Crystal, Case, Method, Remark, Result
Mn on the Al site at the 180° domain boundary on the (112̄0) plane in wurtzite AlN, "armchair IDB, q = -1, 107 Å² of boundary per defect", HSE06 on r2SCAN+rVV10 geometries, "not checked against measurements; uncorrected for its images' field, which can attract the wall", domain-wall binding energy of the defect (positive = bound) 0.020 eV; magnitude of the defect energy difference between the two domains 0.000 eV
Si dopant on the Hf site at the 180° (010) domain wall in orthorhombic Pca2_1 HfO₂, "tetragonal pattern kept, polar layers in register, -2% biaxial strain across the polar axis, charge 0, defect at (0, 0, 0) of the non-polar parent cell, one defect per 52 Å² of wall", r2SCAN+rVV10, "not checked against measurements; the wall slides freely from some places; the wall is held partway through a step, so it depends on the defects' spacing", domain-wall binding energy of the defect (positive = bound) 0.714 eV
Zr on the Zn site at the 180° domain boundary on the (213̄0) plane in wurtzite ZnO, "IDB* inversion domain boundary, kinks every 2½ unit cells, wall step by motion of these kinks, defect charge +2, 1 defect per 89 Å² of wall", r2SCAN on r2SCAN+rVV10 geometries, "not checked against measurements; uncorrected for its images' field, which can attract the wall", domain-wall binding energy of the defect (positive = bound) 0.256 eV; magnitude of the defect energy difference between the two domains 0.000 eV
a vacancy of O at the 180° domain wall on (010) in polar orthorhombic (Pca21) HfO2, "with the tetragonal pattern reversed and the polar layers in register, which is locally Pbca, at -2% biaxial strain across the polar axis, charge +2, defect at (0.25, 0.75, 0.25) of the non-polar parent's cell, 3-fold O site, one defect per 52 Å² of wall", r2SCAN+rVV10, "not checked against measurements; uncorrected for its images' field, which can attract the wall", domain-wall binding energy of the defect (positive = bound) -0.004 eV; magnitude of the defect energy difference between the two domains 0.000 eV
In on the Al site at the 180° domain boundary on the (213̄0) plane in wurtzite AlN, "IDB* inversion domain boundary, kinks every 2½ unit cells, wall step by motion of these kinks, defect charge 0, 1 defect per 123 Å² of wall", r2SCAN+rVV10, not checked against measurements, domain-wall binding energy of the defect (positive = bound) 0.026 eV; magnitude of the defect energy difference between the two domains 0.000 eV
Mn on the Zn site at the 180° domain boundary on the (213̄0) plane in wurtzite ZnO, "IDB* inversion domain boundary, kinks every 2½ unit cells, wall step by motion of these kinks, defect charge 0, 1 defect per 89 Å² of wall", PBEsol on r2SCAN+rVV10 geometries, not checked against measurements, domain-wall binding energy of the defect (positive = bound) 0.014 eV; magnitude of the defect energy difference between the two domains 0.000 eV
Mg dopant on the Hf site at the 180° (010) domain wall in orthorhombic Pca2_1 HfO₂, "same tetragonal distortion in both domains, no polar-layer offset, q = -2, defect at nonpolar parent coordinates (0, 0, 0), 53 Å² of DW per defect", HSE06 on r2SCAN+rVV10 geometries, "not checked against measurements; uncorrected for its images' field, which can attract the wall", domain-wall binding energy of the defect (positive = bound) 0.051 eV; magnitude of the defect energy difference between the two domains 0.000 eV
Gd in place of Hf paired with a vacancy of O at the 180° domain wall on (100) in polar orthorhombic (Pca21) Hf0.5Zr0.5O2, "with the tetragonal pattern reversed and the polar layers in register, cations ordered in planes that alternate along c, charge +1, defect at (0, 0, 0) and (0.25, -0.25, 0.25) of the non-polar parent's cell, 3-fold O site, one defect per 51 Å² of wall", HSE06 on r2SCAN+rVV10 geometries, "not checked against measurements; the wall slides freely from some places; uncorrected for its images' field, which can attract the wall", domain-wall binding energy of the defect (positive = bound) 1.453 eV